First-principles data

Task: estimate the RPBE result for CuPt-ordered Ga2PAs in R3m.
Answer: m_h* (harmonic average over directions) 0.103 m_e

Task: estimate the LDA result for orthorhombic In2AlP2As in Imm2, orthorhombic (fixed In2GaP2As cell).
Answer: m_h* (harmonic average over directions) 0.168 m_e